Simulation summary

[r2SCAN] Au6GaSb2 in C2/m: avg. Bader charge (Au) = -0.32 e, avg. Bader charge (Ga) = 0.74 e, avg. Bader charge (Sb) = 0.59 e
[r2SCAN] Zr3TlS in Cmcm: avg. Bader charge (Zr) = 1.17 e, avg. Bader charge (Tl) = -1.66 e, avg. Bader charge (S) = -1.86 e
[r2SCAN] calcium ferrite-type Al2MgO4 in Pnma, no. 62: avg. Bader charge (Mg) = 1.77 e, avg. Bader charge (Al) = 2.58 e, avg. Bader charge (O) = -1.73 e
[r2SCAN] InPd9La2 in Cmmm, no. 65: avg. Bader charge (La) = 1.69 e, avg. Bader charge (Pd) = -0.44 e, avg. Bader charge (In) = 0.55 e
[r2SCAN] BiPtMg4 in C2/c, no. 15: avg. Bader charge (Mg) = 1.44 e, avg. Bader charge (Pt) = -3.29 e, avg. Bader charge (Bi) = -2.47 e
[r2SCAN+rVV10] VAu3Te4 in P-43m, no. 215: avg. Bader charge (Au) = -0.38 e, avg. Bader charge (V) = 1.20 e, avg. Bader charge (Te) = -0.01 e
[r2SCAN] Zn2Pd5 in C2/c, no. 15: avg. Bader charge (Pd) = -0.21 e, avg. Bader charge (Zn) = 0.54 e
[r2SCAN+rVV10] Ag2IF·H2O in P21: avg. Bader charge (Ag) = 0.50 e, avg. Bader charge (O) = -1.27 e, avg. Bader charge (H) = 0.66 e, avg. Bader charge (I) = -0.26 e, avg. Bader charge (F) = -0.79 e
[r2SCAN] Nb3RhS6 in P-1, no. 2: avg. Bader charge (Rh) = 0.51 e, avg. Bader charge (Nb) = 1.66 e, avg. Bader charge (S) = -0.91 e
[r2SCAN+rVV10] Y6GeSi2Te3 in C2/m, no. 12: avg. Bader charge (Y) = 1.73 e, avg. Bader charge (Ge) = -2.06 e, avg. Bader charge (Si) = -2.09 e, avg. Bader charge (Te) = -1.38 e
[r2SCAN] Nb2TaTi4 in P-1, no. 2: avg. Bader charge (Ti) = 0.57 e, avg. Bader charge (Ta) = -0.95 e, avg. Bader charge (Nb) = -0.66 e
[r2SCAN] Ba2PdCmO6 in Fm-3m, no. 225: avg. Bader charge (Ba) = 1.59 e, avg. Bader charge (Pd) = 1.48 e, average Bader charge of Cm = 2.22 e, avg. Bader charge (O) = -1.15 e
[r2SCAN+rVV10] Bi2K8Po in Immm, no. 71: avg. Bader charge (K) = 0.71 e, avg. Bader charge (Bi) = -2.06 e, avg. Bader charge (Po) = -1.57 e
[r2SCAN+rVV10] Sn2MnSbTe5 in Cmc2_1, no. 36: avg. Bader charge (Mn) = 0.89 e, avg. Bader charge (Sn) = 0.68 e, avg. Bader charge (Sb) = 0.57 e, avg. Bader charge (Te) = -0.56 e
[r2SCAN+rVV10] PtY8As3Te4 in R-3m, no. 166: avg. Bader charge (Y) = 1.75 e, avg. Bader charge (Pt) = -2.47 e, avg. Bader charge (As) = -1.95 e, avg. Bader charge (Te) = -1.42 e
[r2SCAN] Sn3InAg in C2/m, no. 12: avg. Bader charge (Ag) = -0.32 e, avg. Bader charge (In) = 0.21 e, avg. Bader charge (Sn) = 0.04 e